DFT results

methylated a-SiO2 (SiOCH model) with 2.8 Si-CH3 and 1.4 OH per nm², (ethylcyclopentadienyl)(pyrrolyl)ruthenium adsorbed on a full inhibitor layer of acetic acid (bound by AcOH + OH* → C2H3O2* + H2O; 0.7 per nm²), in-plane cell area 1.45 nm² | r2SCAN+rVV10 (remark: one patch of a glass that a learned potential made; the slab may have a lower form) | shortest distance from the molecule's H to the surface's Si 3.02 Å | height of the precursor's Ru above the undisturbed layer's top heavy atom 0.9 Å | net Bader charge of the adsorbed molecule 0.01 e
Zn(C2H5)F adsorbed on Ir(111) | optB88-vdW//rev-vdW-DF2 (remark: the same calculation in rev-vdW-DF2 missed its lab check; some starts fell apart, so it may be short-lived) | adsorption energy (negative if bound) -1.39 eV | formation energy (against Zn(s), CH4(g), HF(g) and H2(g)) 0.30 eV
OH-terminated amorphous HfO2 (6.7 OH nm⁻²), reaction O-H* + HfCp2Me2 → O-Hf(C5H5)2Me* + CH4 (HfCp2Me2 = bis(cyclopentadienyl)dimethylhafnium) at a full inhibitor layer of butanethiol (bound by BuSH + OH* → C4H9S* + H2O; 3.3 per nm²), in-plane cell area 1.19 nm² | HSE06-D3(BJ)//r2SCAN+rVV10 (remark: not checked against measurements; a spectator ligand has slipped on or left its metal; a surface atom is drawn up, over an unknown barrier; an unconfirmed saddle; one patch of a glass that a learned potential made) | transition-state energy (relative to the separated reactants) 1.65 eV | activation barrier (from the adsorbed state) 2.40 eV | shift of the transition-state energy by the inhibitor (inhibited less uninhibited surface, each at its best site) 2.13 eV
gas-phase reaction B(iBu)Cl2 → BHCl2 + Me2C=CH2 | ωB97M-V//PBE0-D3(BJ) (remark: this method missed its lab check) | activation enthalpy at 298 K (one step) 134.9 kJ/mol | Gibbs energy of activation at 298 K and 1 bar (one step) 141 kJ/mol | Gibbs energy of activation at 500 K and 1 bar (one step) 143 kJ/mol | Gibbs energy of activation at 700 K and 1 bar (one step) 146 kJ/mol